HSE06 hybrid DFT predicts that N_O in a-InGaZnO4 (at an O site originally bonded to Ga at 1.85 Å, Ga at 1.86 Å, Zn at 2.11 Å) (remark: a learned potential made the glass; not checked against measurements, and a related check on crystals missed; a single hole may be bound too weakly; one site in one model; includes a lasting rearrangement of the glass) has an effective two-electron correlation energy (U_eff) of -0.20 eV.
r2SCAN meta-GGA gives a Si vacancy (V_Si) near the interface of SiO2 with the polar basal faces of 4H-SiC (3.8 Å into the 4H-SiC from interface 2, the C face, (000-1), of 4H-SiC against SiO2, at a site bonded to 4 C) (remark: one site in one model; the same calculation in HSE06 missed its lab check) an effective correlation energy U (negative for negative-U behavior), charge state -2 of 0.51 eV and an effective correlation energy U (negative for negative-U behavior), charge state -3 of 0.51 eV.